DFT results

TaNbS4 (C2/m, no. 12) was studied in r²SCAN+D3(BJ), where its Ta–neighbour distance averaged over the 6 closest atoms equals 2.465 angstrom and its Nb–neighbour distance averaged over the 6 closest atoms equals 2.473 angstrom.

Within DFT (r2SCAN), Ta3NbN4O4 (Cm, no. 8) is found to have a Ta–neighbour distance averaged over the 6 closest atoms of 2.063 angstrom and a Nb–neighbour distance averaged over the 6 closest atoms of 2.049 angstrom.

La2TaNbO8 (Cm, no. 8) was studied in hybrid DFT (HSE06), where its Ta–neighbour distance averaged over the 6 closest atoms equals 1.985 angstrom and its Nb–neighbour distance averaged over the 6 closest atoms equals 1.982 angstrom.